First-principles data

r2SCAN gives FeRh3 (I4/mmm, #139) a bulk modulus K of 244 GPa. r2SCAN predicts that Ca2Ta2O7 (P21/c) has a bulk modulus K of 85 GPa. r2SCAN gives In2Ga4O9 (C2/m, #12) a bulk modulus K of 162 GPa. r2SCAN predicts that chalcopyrite ZnGeSb2 has a bulk modulus K of 53 GPa.